Computed values

| Compound | Symmetry | Case | Method | Remark | Result |
|---|---|---|---|---|---|
| 4H-SiC | - | Mg-S pair (Mg$_\text{Si}$–S$_\text{C}$), 4H polytype, charge +1, spin 1/2, on the quasi-cubic site of C and the quasi-cubic site of Si, about C1 symmetry, nucleus: Si with 4 C at 1.85 to 1.89 Å, 1.85 Å from the atom with the most spin | r2SCAN on HSE06 geometries | - | net spin on the atom (in its Voronoi cell) 0.002 electrons |
| Si | - | In-Cr pair (In$_\text{Si}$–Cr$_\text{i}$), charge 0, spin 5/2, about C3v symmetry, nucleus: Si with 4 Si at 2.32 to 2.42 Å and 1 Cr at 2.50 Å, 2.5 Å from the atom with the most spin, mean of 3 alike | PBEsol on HSE06 geometries | - | net spin on the atom (in its Voronoi cell) 0.124 electrons |
| HfO2 | Pca21 | Al on Hf's site next to Sc on Hf's site, charge -1, spin 1/2, about C1 symmetry, nucleus: Hf with 7 O at 2.05 to 2.25 Å, 3.61 Å from the atom with the most spin | DD-PBE0 on HSE06 geometries | this charge is never the stable one; the electron may be partly the host's own | net spin on the atom (in its Voronoi cell) -0.001 electrons |
| HfZrO4 | Pc | C on O's site next to Y on Zr's site, polar orthorhombic phase, Hf and Zr in alternate (001) planes, charge +2, spin 1/2, on the O site with 2 Hf and 2 Zr at a mean 2.19 Å, about C1 symmetry, nucleus: Y with 7 O at 2.11 to 2.82 Å, part of the defect, 3.3 Å from the atom with the most spin | DD-PBE0 on HSE06 geometries | - | net spin on the atom (in its Voronoi cell) -0.002 electrons |
| hafnon (HfSiO$_4$) | - | La-H pair (La$_\text{Hf}$–H$_\text{i}$), charge +2, spin 1, about C1 symmetry, nucleus: La with 8 O at 2.33 to 2.47 Å and 1 H at 2.65 Å, part of the defect, 4.78 Å from the atom with the most spin | HSE06 | the defect's images may have set the spin's place | net spin on the atom (in its Voronoi cell) 0.007 electrons; net s spin on the atom (in its PAW sphere) 0.001 electrons; net p spin on the atom (in its PAW sphere) 0.005 electrons; net d spin on the atom (in its PAW sphere) 0.001 electrons; net f spin on the atom (in its PAW sphere) 0.001 electrons |
| m-ZrO$_2$ | - | F-Si pair (F$_\text{O}$–Si$_\text{Zr}$), charge 0, spin 1/2, on the O site with 4 Zr at a mean 2.21 Å, about C1 symmetry, nucleus: F with 3 Zr at 2.21 to 2.33 Å and 1 O at 2.48 Å, part of the defect, 2.76 Å from the atom with the most spin | HSE06 | this charge is never the stable one | net spin on the atom (in its Voronoi cell) 0.050 electrons; net s spin on the atom (in its PAW sphere) 0.003 electrons; net p spin on the atom (in its PAW sphere) 0.012 electrons |
| anatase (TiO$_2$) | - | Ti-site Ni, charge +2, spin 1, about C2 symmetry, nucleus: Ni with 6 O at 1.84 to 1.86 Å, part of the defect, 1.84 Å from the atom with the most spin | PBEsol on HSE06 geometries | a lower, rearranged state exists | net spin on the atom (in its Voronoi cell) 0.237 electrons |